First-principles data

At the r2SCAN+rVV10 level, a surface Al atom (bonded to 5 O; 1.7 Å below the adsorbate-free surface's top heavy atom) beside the adsorbed product of the step WF5* → WF4* + F* (earlier: WF6 dissociates at its bond to F) on bare alpha-Al2O3 (0001) (coverage 0.73 per nm²) (remark: the product may have lower forms) shows a distance from Al to its nearest bonded O neighbour of 1.73 Å and a maximum bond distance r_max(Al–O) of 2.04 Å.